First-principles data

We ran harmonic transition-state theory on optB88-vdW//rev-vdW-DF2 on the reaction Ir(hfac)(CO)2* → Ir(hfac)(CO)* + CO* on Ir(100) (hfac: hexafluoroacetylacetonate) (remark: the same calculation in rev-vdW-DF2 missed its lab check on barriers; a bond is so stretched that an adsorbate may be little more than its pieces; the barrier may be too low, as DFT didn't follow the whole path; it probably has a faster way to split) and found that its base-10 logarithm of the per-site reverse rate constant in s⁻¹ at 300 °C and unit coverages is 4.4.

We ran harmonic transition-state theory on r²SCAN+rVV10//rev-vdW-DF2 on the reaction RhF4* → RhF3* + F* on Al/Rh-terminated RhAl(110) precovered with 7.9 C per nm² (1.01 nm² cell) (remark: the same calculation in rev-vdW-DF2 missed its lab check on clean surfaces' barriers; the surface itself rearranges; a bond is so stretched that an adsorbate may be little more than its pieces; the layer rearranges into a lower form than its reference; an adsorbed state may be short-lived; the layer rearranges into a higher form than its reference, and a lower one may exist; the layer has a lower arrangement that the search missed; counts from the reactant's rearranged layer; may include a further rebuilding of the surface; the layer is metastable; no saddle was found on the path; further bonds break past the saddle) and found that its base-10 logarithm of the per-site reverse rate constant in s⁻¹ at 300 °C and unit coverages is -4.5.

When H2(ads) → 2 H(ads) on the Ru(0001) surface with a preadsorbed Me-amd coverage of 3.1 nm⁻² (1.59 nm² cell, Me-amd: N,N'-dimethylacetamidinate) is calculated with harmonic transition-state theory on r²SCAN+rVV10//rev-vdW-DF2 (remark: the same calculation in rev-vdW-DF2 missed its lab check on clean surfaces' barriers; no saddle was found on the path), the base-10 logarithm of the per-site reverse rate constant in s⁻¹ at 300 °C and unit coverages is 5.4 and the common logarithm of the reaction probability per surface collision from the gas phase at 300 °C, layer blocking not included is 0.0.

We ran harmonic transition-state theory on r²SCAN+rVV10//rev-vdW-DF2 on HCN* → CH* + N* on Si-terminated TaSi2(10-12) with 7.9 Si/nm² preadsorbed (lateral cell area: 1.53 nm²) (remark: the same calculation in rev-vdW-DF2 missed its lab check on clean surfaces' barriers; the surface itself rearranges) and found that its base-10 logarithm of the per-site reverse rate constant in s⁻¹ at 300 °C and unit coverages is -5.1.

When SiHCl3(ads) → SiCl3(ads) + H(ads) on Mo3Si(110) (Si termination, N precoverage 11.8 nm⁻²) (lateral cell area: 1.35 nm²) is calculated with harmonic transition-state theory on RPBE//rev-vdW-DF2 (remark: the surface itself rearranges; the layer rearranges into a lower form than its reference; the layer rearranges into a higher form than its reference, and a lower one may exist; the layer has a lower arrangement that the search missed; counts from the reactant's rearranged layer; may include a further rebuilding of the surface), the base-10 logarithm of the per-site reverse rate constant in s⁻¹ at 300 °C and unit coverages is -4.1.

When the reaction Hf(NH2)Cp2Cl2* → HfCp2(NH)Cl2* + H* on Hf/N-terminated HfN(100) is calculated with harmonic transition-state theory on r²SCAN+rVV10//rev-vdW-DF2 (remark: the same calculation in rev-vdW-DF2 missed its lab check on barriers), the base-10 logarithm of the per-site reverse rate constant in s⁻¹ at 300 °C and unit coverages is 4.9.

We ran harmonic transition-state theory on RPBE//rev-vdW-DF2 on the dissociation step MoP(PF3)4(ad) → MoP(PF3)3(ad) + PF3(ad) on β-Mo2N(001) with mixed Mo/N termination (remark: the barrier may be too low, as DFT didn't follow the whole path; an earlier saddle may be higher) and found that its base-10 logarithm of the per-site reverse rate constant in s⁻¹ at 300 °C and unit coverages is -2.0.

We ran harmonic transition-state theory on rev-vdW-DF2 on the reaction SiH2I2* → SiH2I* + I* on Mo(110) (remark: this method missed its lab check on barriers; it probably has a faster way to split; no saddle, as the path falls straight to the products; a reactant or product has no intact minimum; further bonds break past the saddle) and found that its base-10 logarithm of the per-site reverse rate constant in s⁻¹ at 300 °C and unit coverages is -17.3.

When SiH3CH3* → CH3* + SiH3* on the Co/Si-terminated CoSi(100) surface with 20.5 preadsorbed Co atoms/nm² (lateral cell area: 1.17 nm²) is calculated with harmonic transition-state theory on r²SCAN+rVV10//rev-vdW-DF2 (remark: the same calculation in rev-vdW-DF2 missed its lab check on clean surfaces' barriers; the energy of spin polarization is rev-vdW-DF2's; an adsorbed state may be short-lived; the path may rise further; only an estimate, as no saddle converged; the slab's lower magnetic state isn't used; further bonds break past the saddle), the base-10 logarithm of the per-site reverse rate constant in s⁻¹ at 300 °C and unit coverages is 4.6.

We ran harmonic transition-state theory on r²SCAN+rVV10//rev-vdW-DF2 on the reaction TaHCp2(NH)* → TaHCp2* + NH* on N-terminated ε-TaN(10-11) (remark: the same calculation in rev-vdW-DF2 missed its lab check on barriers; an adsorbate's ring lies on the surface, and has nearly left its metal) and found that its base-10 logarithm of the per-site reverse rate constant in s⁻¹ at 300 °C and unit coverages is 1.0.

When NiCl2* scission to NiCl* + Cl* on Si-terminated NiSi2 (111) precovered by 8.7 Cl nm⁻² (lateral cell area: 1.15 nm²) is calculated with harmonic transition-state theory on optB88-vdW//rev-vdW-DF2 (remark: the same calculation in rev-vdW-DF2 missed its lab check on clean surfaces' barriers; the surface itself rearranges; the layer rearranges into a higher form than its reference, and a lower one may exist; the saddle has no imaginary mode on a rigid slab), the base-10 logarithm of the per-site reverse rate constant in s⁻¹ at 300 °C and unit coverages is 3.8.

We ran harmonic transition-state theory on RPBE//rev-vdW-DF2 on the elementary step cyclo[CH2CH2CH2CH2CH2CH2CH2CH2]* → cyclo[CH2CH2CH2CH2CH2CH2CH2CH]* + H* on the Pt(111) surface and found that its base-10 logarithm of the per-site reverse rate constant in s⁻¹ at 300 °C and unit coverages is 5.5 and its log10 of the reaction probability per incident gas molecule at 300 °C is -15.5.